compound; case; method; remark; isotropic ¹¹⁵In hyperfine coupling [MHz]; principal ¹¹⁵In hyperfine value (smallest in size) [MHz]; principal ¹¹⁵In hyperfine value (middle in size) [MHz]; principal ¹¹⁵In hyperfine value (largest in size) [MHz]
low-density non-crystalline InGaZnO4 (mass density 5.53 g/cm³); "In atom (neighbours O at 2.05, 2.07, 2.18, 2.19 and 2.32 Å; nearest metal Ga at 3.22 Å; 7.83 Å from the defect) at an O vacancy (charge +1; the missing O was bonded to 1 Ga and 2 Zn; nearest metals Ga at 1.8 Å, Zn at 1.9 Å, Zn at 2.2 Å, Zn at 3.2 Å and Zn at 3.5 Å)"; DFT-r2SCAN; "not checked against measurements; a learned potential made the glass; this method's Ga and In couplings were 30 to 70% too small in two measured radicals; the isotropic part lacks core polarization; this form is never the stable one in HSE06"; 177; 174; 174; 183